DFT results

Task: estimate the r2SCAN+rVV10 on rescaled r2SCAN geometries result for the bound P–vacancy pair, with the vacancy on the Si site, in rhodium silicide (RhSi) (space group Pnma) (P coordinated by 6 Rh and 2 Si, vacancy formation energy included, P from PH3 releasing H2, removed Si referenced to elemental Si) (remark: not checked against measurements).
Answer: E_sol (no ZPE) 0.03 eV and solution energy including r2SCAN zero-point energy -0.15 eV